Simulation summary

With r2SCAN, we obtain for the (010) facet of betaII-Li₂ZnSiO₄ (outermost layer Li₂O₂, subsurface ZnSiO) a surface relaxation Δz of the outer O atoms (relative to the slab center, outward positive) of -0.04 Å and a surface relaxation Δz of the outer Li atoms (relative to the slab center, outward positive) of -0.16 Å.